DFT results

According to DFT-r2SCAN, an O atom (bonded to 3 In and 1 Ga; 2.72 Å from the defect) at an O vacancy holding one H (charge -1; as H on metal; the missing O was bonded to 2 In and 2 Zn; nearest metals Zn at 1.8 Å, In at 2.1 Å, Zn at 2.1 Å, In at 2.4 Å and Ga at 3.3 Å) in amorphous InGaZnO₄ cooled from the melt at 270 K/ps (remark: such values missed their lab check; a learned potential made the glass; it may ionize in a larger cell; metals trap two of the electrons, and in HSE06 such forms are almost never as stable as charge +1) has a quadrupole coupling C_Q of ¹⁷O of 2.52 MHz and a field-gradient asymmetry η of 0.54.